Computed values

At the GGA-PBE level, TiNb2Co9 (Cmmm) shows an average volume per atom of 11.9 Å³ per atom.

At the r²SCAN level, CdHfRe2Fe2 (Pm) shows a net spin moment of 0.67 Bohr magnetons per atom.

At the r2SCAN+rVV10 level, a substitutional La impurity at the Sr site in SrPd2As2 (I4/mmm) (substituted fraction x = 1/5) shows a mean density of states in a window of roughly ±0.4 eV centred on E_F of 0.395 states/eV per atom.

According to SevenNet-l3i5 (machine-learned potential), the (010) surface of HfTiSi2 (Pmc21) (10.2 Å thick film) has a surface energy γ of 2.12 J m⁻².